First-principles data

When MnAu3Ga (space group P21/m) (spins ferromagnetic) is calculated with TASK, the net magnetization is 0.89 μ_B/atom.
When La2MnRu3As4 (space group P-4m2) (on the lattice of La2MnCo3As4) is calculated with SOGGA, the net magnetization is 0.26 μ_B/atom.
When perovskite potassium nickel trifluoride (space group #221) ((001) in-plane biaxial strain of -1.5%) is calculated with WC, the net magnetization is 0.00 μ_B/atom.
We ran HSE03 on HfMoSe₃Te (space group #6) and found that its net magnetization is 0.36 μ_B/atom.
We ran OFR2 on vanadium telluride (V₅Te₄) (space group #87) and found that its net magnetization is 0.10 μ_B/atom.
When neptunium monotelluride (NpTe) (space group #221) is calculated with PBEsol+SOC, the net magnetization is 2.16 μ_B/atom.
We ran WC on cesium sodium manganese hydride (Cs₂NaMnH₆) (space group #164) (all spins aligned parallel) and found that its net magnetization is 0.20 μ_B/atom.
We ran hybrid DFT (HSE06) on Ag2Cr2TiSe6 (space group P-31m) and found that its net magnetization is 0.55 μ_B/atom.
When the Mn-Fe-Ir compound MnFe₁₁Ir₄ (space group #221) ((001) in-plane biaxial strain of +1.6%) is calculated with DFT-PBEsol, the net magnetization is 2.14 μ_B/atom.
We ran BEEF-vdW on L12-ordered Fe₃Pt and found that its net magnetization is 2.14 μ_B/atom. Experimentally, it has a saturation moment per atom of 2.2 μB (Cu3Au (L1_2) type, ordered, extrapolated to 0 K, magnetization).
We ran BEEF-vdW on HfTa2CrC3 (space group R3m) (on the lattice of HfTa2NbC3) and found that its net magnetization is 0.27 μ_B/atom.
When the Co-Pd-Cu compound Co₄PdCu (space group #174) (+1.6% [112̄0] uniaxial strain) is calculated with hybrid DFT (HSE06) (remark: doubtful: the cells may be in different spin or electronic states, so their differences needn't come from the stated change), the net magnetization is 1.37 μ_B/atom.
When Co7Ni2 (space group P-31m) is calculated with DFT (r2SCAN), the net magnetization is 1.57 μ_B/atom.
When the Co-Pt compound CoPt₄ (space group #139) (ferromagnetic (101) sheets with alternating magnetization) is calculated with r²SCAN-L, the net magnetization is 0.00 μ_B/atom.
We ran DFT (LDA) on the Mn-Ga compound MnGa₄ (space group #229) ((110) in-plane biaxial strain of +2%) (remark: not the ground state) and found that its net magnetization is 0.06 μ_B/atom.
We ran DFT-PBEsol on MoInO4 (space group Cmmm) and found that its net magnetization is 0.17 μ_B/atom.
We ran DFT-PBEsol on the Tm-Pd-Pt-Bi compound Tm₂PdPtBi₂ (space group #115) (lattice fixed to that of Tm₂PdPtSb₂) and found that its net magnetization is 0.53 μ_B/atom.
We ran HISS on NbCo6Ni5 (space group Cmmm) (remark: doubtful: the cell isn't fully relaxed) and found that its net magnetization is 1.27 μ_B/atom.
We ran v2-sregTM on Co3PO8 (space group R-3m) (at 20 GPa) and found that its net magnetization is 0.17 μ_B/atom.
We ran DFT (r2SCAN) on the Mn-Fe-Pt-Co compound Mn₄FePtCo₄ (space group #99) and found that its net magnetization is 2.09 μ_B/atom.
We ran hybrid DFT (HSE06) on Cu₂MnSiSe₄ (space group #121) and found that its net magnetization is 0.62 μ_B/atom.
We ran hybrid DFT (HSE06) on the U-Pd-Sn compound U₂Pd₂Sn (space group #127) and found that its net magnetization is 0.93 μ_B/atom.
We ran AM05 on neptunium nickel silicide (NpNi₂Si₂) (space group #139) ((110) in-plane biaxial strain of +1.5%) and found that its net magnetization is 0.35 μ_B/atom.
We ran PBE+U on cobalt lead fluoride (Co₂PbF₁₀) (space group #5) and found that its net magnetization is 0.00 μ_B/atom.